(001) Tc$_{4}$N surface (C2/m)
functional: DFT-r2SCAN
workfunction: 5.0 eV